Computed values

Crystal  Symmetry  System  Theory  Result
Y2MgHfO6  P21/c  -  DFT (r2SCAN)  formation enthalpy -3.66 eV atom⁻¹
tetragonal Sc2CuGa8  P4/mmm  -  DFT (r2SCAN)  bulk modulus 85 GPa
rhombohedral Ba4Pd3Cu3  R3m  -  r2SCAN+rVV10  G-modulus 10 GPa; modulus of elasticity 26 GPa
monoclinic ScSbS  P21/m  -  DFT (r2SCAN)  mean atomic volume 24.8 Å³ per atom
rhombohedral TlCu3In7Te12I  R3  (01-12) surface  r2SCAN+rVV10  surface energy σ 0.38 J m⁻²
Be10O7N2  P3m1  (11-22) surface  DFT (r2SCAN)  surface energy σ 2.15 J m⁻²
MoSb2O6  P-1  -  r2SCAN+rVV10  theoretical density 5.77 g/cm³; energy relative to competing phases -6 meV per atom; cohesive energy 4.96 eV atom⁻¹
CaNi2Si2  I4/mmm  -  DFT (r2SCAN)  hardening of the highest Raman-active phonon for 1% linear compression 13.3 cm⁻¹
orthorhombic Cs3CuSn4  Pmmn  -  hybrid DFT (HSE06)  net magnetization 0.00 μB per atom
orthorhombic Sc3ReOs2Ge2B  Amm2  -  Meep, on r2SCAN  wire grid polarizer contrast ratio at 365 nm 49.9 dB; optical transmission through the wire-grid polarizer (WGP) at 365 nm 60 %
AlGe2N4  I-42d  -  DFT (r2SCAN)  mean atomic volume 11.4 Å³ per atom
Si2TeSe3  C2  (100) surface  r2SCAN+rVV10  surface energy σ 0.44 J m⁻²